Calculated properties

| Compound | Case | Method | Remark | Soft TO mode frequency for E ∥ a [cm^-1] | Soft-mode frequency along the b axis [cm^-1] | Soft-mode wavenumber along c [cm^-1] | Fractional soft-mode contribution to ε_ion along a | Relative contribution of the soft mode to the lattice dielectric constant along b | Soft-mode share of the c-axis lattice permittivity |
|---|---|---|---|---|---|---|---|---|---|
| Sn-substituted Ruddlesden-Popper Sr4Ti3O10 (1 Sn on Ti sites per 2 f.u.) | stress-free C2/m crystal, undistorted RP cell directions, a no longer than b | r²SCAN+rVV10 | this method missed its lab check | 105 | 111 | 141 | 0.18 | 0.17 | 0.23 |
| anatase-phase TiO2 with 1 Al substituted for Ti and 1 H inserted interstitially in a cell of 16 formula units | lowest-energy configuration found, zero stress, space group P1, axes of the ideal anatase cell with a ≤ b | PBEsol | the same calculation in r2SCAN+rVV10 missed its lab check | 193 | 244 | 317 | 0.16 | 0.27 | 0.14 |
| Ba-substituted perovskite SrTiO3 (3 Ba on Sr sites per 4 formula units) | lowest arrangement found, (111) film clamped to the lattice of SrRuO3, space group Pm, pseudocubic axes a ≤ b ≤ c | LDA | the same calculation in r2SCAN+rVV10 missed its lab check; for one orientation of the dopants; the cell is polar, so this may be a frozen ferroelectric's response; r2SCAN+rVV10 missed a lab check of how strain shifts anatase's soft mode; omits the quantum motion that keeps real SrTiO3 non-polar | 99 | 94 | 94 | 0.74 | 0.16 | 0.16 |
| TiO2 anatase | (101) thin film, +0.5% in-plane biaxial strain, C2/m, in the ideal anatase cell setting | r²SCAN+rVV10 | this method missed its lab check; r2SCAN+rVV10 missed a lab check of how strain shifts anatase's soft mode | 246 | 227 | 337 | 0.81 | 0.85 | 1 |